## Zr3PtCu2Al3 (10-10) (No. 189), d_slab = 22.7 Å
HSE12s results
remark: doubtful: it includes the strain energy of another functional's geometry
surface formation energy: 2.2 J m-2

## ZrTi4 (I4/m)
PBEsol results
compression modulus: 109 GPa

## HfZr4Ag (No. 123), neutral point defect C_i, calculated in a cell of 24 atoms
optB88-vdW results
mean density of states in a window of roughly ±0.4 eV centred on EF: 1.005 states/eV per atom

## CaRhAl11 (P-1), neutral Al interstitial, 26-atom cell, from the pure elements
r2SCAN+SOC results
remark: doubtful: it includes the strain energy of another functional's geometry
E_f: 2.6 eV

## Sc4In4Te3Se5 (Cm)
PBEsol results
enthalpy of formation: -1.0 eV atom⁻¹

## Mg3ZrPt2 (Pmc21), neutral Mg vacancy (next to 6 Mg, 4 Pt and 2 Zr), 24-atom cell
HSE06 results
mean density of states in a window of roughly ±0.4 eV centred on EF: 0.435 states/eV per atom

## monoclinic LaNbO4, vanadium substituting for lanthanum, 1/4 substitution
HSE06 results
theoretical energy separation between the highest filled and lowest empty states: 3.344 eV
total magnetization of the cell: 2 Bohr magnetons

## GaAl3As3Sb (No. 38), point defect Be_Al (next to 2 As and 2 Sb), 1/12 substitution
PBEsol results
ΔE_sub: 0.7 eV

## BaIr2As2 (100) (No. 139), d_slab = 8.1 Å
optB88-vdW results
remark: doubtful: it includes the strain energy of another functional's geometry
surface formation energy: 1.1 J m-2

## BaNb6AgO9 (No. 25), middle one of the dopant pairs
r²SCAN results
mean density of states in a window of roughly ±0.4 eV centred on EF: 0.263 states/eV per atom
E(pair) − E(isolated defects): -0.196 eV

## WMo3S4Te4 (No. 25), neutral point defect V_Mo (next to 2 S), calculated in a cell of 24 atoms
PBEsol+DMFT results
max. long-lived d moment (PM state): 0.147 Bohr magnetons
highest instantaneous on-site magnetic moment of the d electrons: 1.782 Bohr magnetons

## PdGaAl (No. 107)
SevenNet-l3i5 (machine-learned potential) results
enthalpy of formation: -0.5 eV atom⁻¹